[DFT (LDA)] AlN, layered hexagonal, buckling suppressed by constraint, Gd dopant on 8.33% of cation sites, wz (0001) in-plane lattice, ε∥ = -2%, 1 SQS, Al44Gd4N48 (remark: not checked against measurements): energy difference from the wurtzite film, E − E_film(wurtzite) = 558.3 meV per formula unit
[DFT (LDA)] GaN, layered hexagonal, buckling suppressed by constraint, Sc dopant on 33.3% of cation sites, wz (0001) in-plane lattice, ε∥ = 0%, 1 SQS, Ga32Sc16N48 (remark: not checked against measurements): energy difference from the wurtzite film, E − E_film(wurtzite) = 308.6 meV per formula unit
[DFT-PBEsol] Al0.75Sc0.25N, layered hexagonal, buckling suppressed by constraint, Ga dopant on 16.7% of cation sites, wz (0001) in-plane lattice, ε∥ = +2%, 1 SQS, Al28Sc12Ga8N48 (remark: not checked against measurements): energy difference from the wurtzite film, E − E_film(wurtzite) = 172.3 meV per formula unit
[r2SCAN+rVV10] layered hexagonal (held flat) ZnO with Mg on 66.7% of the cation sites, clamped to the wurtzite phase's (0001) plane at -1% biaxial strain, one quasi-random Mg32Zn16O48 cell (remark: not checked against measurements): energy difference from the wurtzite film, E − E_film(wurtzite) = 198.8 meV per formula unit
[DFT-r2SCAN] ZnO, layered hexagonal, buckling suppressed by constraint, Mg dopant on 33.3% of cation sites, wz (0001) in-plane lattice, ε∥ = +3%, 1 SQS, Zn32Mg16O48 (remark: not checked against measurements): energy difference from the wurtzite film, E − E_film(wurtzite) = 62.8 meV per formula unit
[r2SCAN+rVV10] GaN, layered hexagonal, buckling suppressed by constraint, Y dopant on 33.3% of cation sites, wz (0001) in-plane lattice, ε∥ = +2%, 1 SQS, Ga32Y16N48 (remark: not checked against measurements): energy difference from the wurtzite film, E − E_film(wurtzite) = 254.3 meV per formula unit
[DFT (LDA)] Al0.67Sc0.33N, layered hexagonal, buckling suppressed by constraint, La dopant on 16.7% of cation sites, wz (0001) in-plane lattice, ε∥ = +2%, 1 SQS, Al24Sc16La8N48 (remark: not checked against measurements): energy difference from the wurtzite film, E − E_film(wurtzite) = 141.4 meV per formula unit
[DFT-PBEsol] layered hexagonal (held flat) GaN with B on 8.33% of the cation sites, clamped to the wurtzite phase's (0001) plane at -3% biaxial strain, one quasi-random Ga44B4N48 cell (remark: not checked against measurements): energy difference from the wurtzite film, E − E_film(wurtzite) = 538.8 meV per formula unit
[HSE06 on r2SCAN+rVV10 geometries] AlN, layered hexagonal, buckling suppressed by constraint, In dopant on 16.7% of cation sites, wz (0001) in-plane lattice, ε∥ = 0%, 1 SQS, Al40In8N48 (remark: not checked against measurements): energy difference from the wurtzite film, E − E_film(wurtzite) = 503.7 meV per formula unit
[DFT-PBEsol] layered hexagonal AlN alloyed with Ca and Si (8.33% and 8.33% of the cation sublattice, respectively), flat layers imposed, wz (0001) in-plane lattice, ε∥ = -3%, 1 SQS, Al40Ca4Si4N48 (remark: not checked against measurements): energy difference from the wurtzite film, E − E_film(wurtzite) = 606.7 meV per formula unit
[HSE06 on r2SCAN+rVV10 geometries] GaN, layered hexagonal, buckling suppressed by constraint, La dopant on 8.33% of cation sites, wz (0001) in-plane lattice, ε∥ = -2%, 1 SQS, Ga44La4N48 (remark: not checked against measurements): energy difference from the wurtzite film, E − E_film(wurtzite) = 533.0 meV per formula unit
[DFT-r2SCAN] layered hexagonal (held flat) AlN with Lu on 16.7% of the cation sites, clamped to the wurtzite phase's (0001) plane at 0% biaxial strain, one quasi-random Al40Lu8N48 cell (remark: not checked against measurements): energy difference from the wurtzite film, E − E_film(wurtzite) = 386.7 meV per formula unit
[HSE06 on r2SCAN+rVV10 geometries] layered hexagonal (held flat) AlN, clamped to the wurtzite phase's (0001) plane at -2% biaxial strain (remark: not checked against measurements): energy difference from the wurtzite film, E − E_film(wurtzite) = 603.5 meV per formula unit
[r2SCAN+rVV10] AlN, layered hexagonal, buckling suppressed by constraint, Sc dopant on 25% of cation sites, wz (0001) in-plane lattice, ε∥ = 0%, 1 SQS, Al36Sc12N48 (remark: not checked against measurements): energy difference from the wurtzite film, E − E_film(wurtzite) = 282.2 meV per formula unit
[DFT-r2SCAN] ZnO, layered hexagonal, buckling suppressed by constraint, Mg dopant on 50% of cation sites, wz (0001) in-plane lattice, ε∥ = -3%, 1 SQS, Zn24Mg24O48 (remark: not checked against measurements): energy difference from the wurtzite film, E − E_film(wurtzite) = 364.2 meV per formula unit
[DFT-PBEsol] AlN, layered hexagonal, buckling suppressed by constraint, B dopant on 4.17% of cation sites, wz (0001) in-plane lattice, ε∥ = +1%, 1 SQS, Al46B2N48 (remark: not checked against measurements): energy difference from the wurtzite film, E − E_film(wurtzite) = 327.2 meV per formula unit
[DFT-PBEsol] GaN, layered hexagonal, buckling suppressed by constraint, Sc dopant on 8.33% of cation sites, wz (0001) in-plane lattice, ε∥ = -3%, 1 SQS, Ga44Sc4N48 (remark: not checked against measurements): energy difference from the wurtzite film, E − E_film(wurtzite) = 616.0 meV per formula unit
[HSE06 on r2SCAN+rVV10 geometries] layered hexagonal (held flat) Al0.75Sc0.25N with B on 8.33% of the cation sites, clamped to the wurtzite phase's (0001) plane at -3% biaxial strain, one quasi-random Al32Sc12B4N48 cell (remark: not checked against measurements): energy difference from the wurtzite film, E − E_film(wurtzite) = 340.9 meV per formula unit
[DFT-r2SCAN] planar layered-hexagonal ZnO, constrained flat, in-plane lattice fixed to that of wurtzite (0001) at -2% biaxial strain (remark: not checked against measurements): energy difference from the wurtzite film, E − E_film(wurtzite) = 372.6 meV per formula unit
[DFT-r2SCAN] AlN, layered hexagonal, buckling suppressed by constraint, Sc dopant on 8.33% of cation sites, wz (0001) in-plane lattice, ε∥ = +3%, 1 SQS, Al44Sc4N48 (remark: not checked against measurements): energy difference from the wurtzite film, E − E_film(wurtzite) = 177.8 meV per formula unit
[DFT (LDA)] GaN, layered hexagonal, buckling suppressed by constraint, Sc dopant on 50% of cation sites, wz (0001) in-plane lattice, ε∥ = +3%, 1 SQS, Ga24Sc24N48 (remark: not checked against measurements): energy difference from the wurtzite film, E − E_film(wurtzite) = 41.8 meV per formula unit
[DFT-r2SCAN] AlN, layered hexagonal, buckling suppressed by constraint, Sc dopant on 16.7% of cation sites, wz (0001) in-plane lattice, ε∥ = -2%, 1 SQS, Al40Sc8N48 (remark: not checked against measurements): energy difference from the wurtzite film, E − E_film(wurtzite) = 497.4 meV per formula unit
[DFT-PBEsol] GaN, layered hexagonal, buckling suppressed by constraint, Y dopant on 16.7% of cation sites, wz (0001) in-plane lattice, ε∥ = -2%, 1 SQS, Ga40Y8N48 (remark: not checked against measurements): energy difference from the wurtzite film, E − E_film(wurtzite) = 497.7 meV per formula unit
[r2SCAN+rVV10] layered hexagonal AlN alloyed with Mg and Ta (16.7% and 8.33% of the cation sublattice, respectively), flat layers imposed, wz (0001) in-plane lattice, ε∥ = -3%, 1 SQS, Al36Mg8Ta4N48 (remark: not checked against measurements): energy difference from the wurtzite film, E − E_film(wurtzite) = 564.6 meV per formula unit